DFT results

C4H4N6O4 (No. 14) by r²SCAN+rVV10 => mean atoms-in-molecules (AIM) charge on C 1.13 e, mean atoms-in-molecules (AIM) charge on H 0.51 e, mean atoms-in-molecules (AIM) charge on O -0.51 e, mean atoms-in-molecules (AIM) charge on N -0.75 e
Sc2Mg3Pd4 (P-3m1) by r2SCAN => mean atoms-in-molecules (AIM) charge on Sc 1.58 e, mean atoms-in-molecules (AIM) charge on Mg 1.50 e, mean atoms-in-molecules (AIM) charge on Pd -1.91 e
Ba2CaO3 (No. 164) by r2SCAN => mean atoms-in-molecules (AIM) charge on Ba 1.46 e, mean atoms-in-molecules (AIM) charge on Ca 1.56 e, mean atoms-in-molecules (AIM) charge on O -1.50 e
O11PbTa4 (No. 155) by r2SCAN => mean atoms-in-molecules (AIM) charge on Pb 1.53 e, mean atoms-in-molecules (AIM) charge on Ta 3.06 e, mean atoms-in-molecules (AIM) charge on O -1.25 e
CaGa3La5 (No. 193) by r2SCAN => mean atoms-in-molecules (AIM) charge on Ca 1.21 e, mean atoms-in-molecules (AIM) charge on La 0.87 e, mean atoms-in-molecules (AIM) charge on Ga -1.86 e
IrO5Rb4 (No. 79) by r2SCAN => mean atoms-in-molecules (AIM) charge on Rb 0.84 e, mean atoms-in-molecules (AIM) charge on Ir 2.06 e, mean atoms-in-molecules (AIM) charge on O -1.08 e
CdEuSn (No. 186) by r2SCAN => mean atoms-in-molecules (AIM) charge on Eu 1.24 e, mean atoms-in-molecules (AIM) charge on Cd -0.29 e, mean atoms-in-molecules (AIM) charge on Sn -0.95 e
AsBaO6Rh (No. 149) by r2SCAN => mean atoms-in-molecules (AIM) charge on Ba 1.71 e, mean atoms-in-molecules (AIM) charge on Rh 1.83 e, mean atoms-in-molecules (AIM) charge on As 2.82 e, mean atoms-in-molecules (AIM) charge on O -1.06 e
Br6In2Th (No. 15) by r²SCAN+rVV10 => mean atoms-in-molecules (AIM) charge on In 0.77 e, mean atoms-in-molecules (AIM) charge on Th 2.45 e, mean atoms-in-molecules (AIM) charge on Br -0.67 e
TiVN2 (P4/mmm) by r2SCAN => mean atoms-in-molecules (AIM) charge on Ti 1.91 e, mean atoms-in-molecules (AIM) charge on V 1.63 e, mean atoms-in-molecules (AIM) charge on N -1.77 e
Ag3Ca2InSn4 (No. 115) by r2SCAN => mean atoms-in-molecules (AIM) charge on Ca 1.45 e, mean atoms-in-molecules (AIM) charge on Ag -0.56 e, mean atoms-in-molecules (AIM) charge on In 0.16 e, mean atoms-in-molecules (AIM) charge on Sn -0.35 e
AgCu3 (No. 123) by r2SCAN => mean atoms-in-molecules (AIM) charge on Cu 0.03 e, mean atoms-in-molecules (AIM) charge on Ag -0.10 e
Au8Ga3 (No. 65) by r2SCAN => mean atoms-in-molecules (AIM) charge on Au -0.31 e, mean atoms-in-molecules (AIM) charge on Ga 0.83 e
NP3Sc8Se3 (No. 166) by r2SCAN => mean atoms-in-molecules (AIM) charge on Sc 1.60 e, mean atoms-in-molecules (AIM) charge on P -2.05 e, mean atoms-in-molecules (AIM) charge on N -2.06 e, mean atoms-in-molecules (AIM) charge on Se -1.54 e
Ca3Pt (Cmcm) by r²SCAN+rVV10 => mean atoms-in-molecules (AIM) charge on Ca 1.02 e, mean atoms-in-molecules (AIM) charge on Pt -3.05 e
Mg2Ni3Si (No. 194) by r2SCAN => mean atoms-in-molecules (AIM) charge on Mg 1.59 e, mean atoms-in-molecules (AIM) charge on Ni -0.97 e, mean atoms-in-molecules (AIM) charge on Si -0.27 e
Au3Bi2Rb3 (No. 166) by r²SCAN+rVV10 => mean atoms-in-molecules (AIM) charge on Rb 0.75 e, mean atoms-in-molecules (AIM) charge on Au -0.51 e, mean atoms-in-molecules (AIM) charge on Bi -0.37 e
F3ORbV (No. 55) by r²SCAN+U => mean atoms-in-molecules (AIM) charge on Rb 0.92 e, mean atoms-in-molecules (AIM) charge on V 2.24 e, mean atoms-in-molecules (AIM) charge on O -0.88 e, mean atoms-in-molecules (AIM) charge on F -0.76 e
As2Ba3S7 (No. 15) by r²SCAN+rVV10 => mean atoms-in-molecules (AIM) charge on Ba 1.50 e, mean atoms-in-molecules (AIM) charge on As 0.82 e, mean atoms-in-molecules (AIM) charge on S -0.88 e
La2MnN4 (No. 62) by r2SCAN => mean atoms-in-molecules (AIM) charge on La 1.96 e, mean atoms-in-molecules (AIM) charge on Mn 1.54 e, mean atoms-in-molecules (AIM) charge on N -1.36 e
Au2F5 (P-1) by r2SCAN => mean atoms-in-molecules (AIM) charge on Au 1.42 e, mean atoms-in-molecules (AIM) charge on F -0.57 e
La3Ni2Pt2Ge4 (Immm) by r2SCAN => mean atoms-in-molecules (AIM) charge on La 1.62 e, mean atoms-in-molecules (AIM) charge on Ni -0.35 e, mean atoms-in-molecules (AIM) charge on Pt -1.29 e, mean atoms-in-molecules (AIM) charge on Ge -0.40 e
CaNiSi2 (Cmcm) by r2SCAN => mean atoms-in-molecules (AIM) charge on Ca 1.37 e, mean atoms-in-molecules (AIM) charge on Ni -0.85 e, mean atoms-in-molecules (AIM) charge on Si -0.26 e
BaPd6As2 (P4/mmm) by r2SCAN => mean atoms-in-molecules (AIM) charge on Ba 1.36 e, mean atoms-in-molecules (AIM) charge on Pd -0.12 e, mean atoms-in-molecules (AIM) charge on As -0.31 e